Simulation summary

Ir15TbLa16O48(1-12) (P1, No. 1) by r2SCAN (remark: may be polar) => surface energy 1.5 J/m²
MoTe(13-40) (P63/m, No. 176) by r2SCAN => surface energy 0.0 J/m²
PbSrO3 (R-3c, No. 167), element: O, temperature: 1200, vacancies: 2 by PET-MAD corrected by r2SCAN, by classical dynamics => log10 of O's tracer diffusion coefficient (or its upper limit) at 1200 K with 2% of its sites empty, in dynamics under a potential corrected by DFT -6.34 cm²/s, log10 of O's ionic conductivity (or its upper limit) at 1200 K with 2% of its sites empty, in dynamics under a potential corrected by DFT -1.01 S/cm, activation energy of O's diffusion with 2% of its sites empty, in dynamics under a potential corrected by DFT 0.48 eV
Be4ZnSe5 (P21, No. 4) by G0W0@r2SCAN => calculated excess of the least direct gap over the band gap by G0W0, before the exciton 0.31 eV